Computed values

With r2SCAN+rVV10, we obtain for orthorhombic As2B3In3N4 in Amm2, #38 a heat of formation of -0.01 eV per atom.

With DFT-PBEsol, we obtain for monoclinic Fe-Pt-Pd compound Fe2Pt3Pd7 in C2/m, #12 a lowest optical-branch frequency at the BZ center (negative for an imaginary mode) of 68.57 cm-1.